SnSi<sub>4</sub>Ge<sub>2</sub>C (Pm) by DFT-PBEsol (remark: without LO-TO splitting) => highest zone-center phonon frequency 748 cm⁻¹
In<sub>2</sub>AlP<sub>2</sub>As (I-4m2), (001) in-plane biaxial strain of -0.8% by DFT-r2SCAN => lowest optical phonon at the zone centre (negative if imaginary) 58.61 cm⁻¹, mean lattice thermal conductivity at 300 K 22.60 W/(m K), lattice thermal conductivity across the c axis at 300 K 25.81 W/(m K), mean lattice thermal conductivity at 300 K with a single isotope of each element 22.64 W/(m K)
Sc<sub>2</sub>AgZn (P4/mmm) by DFT-HSE06 => computed band gap 0.00 eV
MnCo<sub>2</sub>Ge (Fm-3m), under 10 GPa by MS2 => density of states within about 0.2 eV of the Fermi level 0.324 states/eV per atom, mean Fermi velocity 4.899 10⁵ m/s, spin polarisation near the Fermi level 99.95 %, largest spin moment on one atom 3.043 μB [lab value: MnCo2Ge (L21, Fm-3m) at ambient pressure: ordered moment 3.6 μB (for Mn)]
RbPF6 (C2/m) by DFT-PBEsol => mean electron effective mass 0.61 electron masses
MnHgS<sub>2</sub> (Pmc2<sub>1</sub>) by DFT-r2SCAN (remark: not the ground state) => volume 23.9 Å³ per atom
YAu2Al3 (P6/mmm) by DFT (LDA) => formation energy -0.67 eV per atom
NiAgCu<sub>3</sub> (R3m) by vdW-DF-C09 => net magnetic moment 0.01 μB per atom
BaCa8As2P4 (P1) by MACE-MPA-0 (machine-learned potential) => formation energy -1.13 eV per atom
AlNbO4 (F-43m) by DFT-PBEsol => shear modulus (Hill average) 20.67 GPa, Young's modulus (Hill average) 57.86 GPa, elastic constant C11 113.9 GPa, elastic constant C12 87.37 GPa, elastic constant C44 27.83 GPa
AgCuHgSiTe4 (I-4) by DFT-HSE06 => computed band gap 0.72 eV
ScAgGa (P-6m2), -0.75% uniaxial strain parallel to [1-100] by rSCAN => density of states within about 0.2 eV of the Fermi level 0.673 states/eV per atom, mean Fermi velocity 4.418 10⁵ m/s, energy relative to the unstrained cell 0.556 meV/atom, uniaxial stress, positive in tension -1.151 GPa